Crystal  Symmetry  System  Theory  Remark  E(1+/0) - E$_{VBM}$ [eV]  Donor ionization energy (1+/0) [eV]  Acceptor ionization energy (0/1-) [eV]  E$_{CBM}$ - E(0/1-) [eV]
MgSe$_{2}$O$_{5}$  No. 60  $\mathrm{Cl_{O}}$ defect, site 4c at 0 0.43 0.25  r2SCAN with HSE06 band edges  further charges may be stable  2.47  1.93  2.56  1.84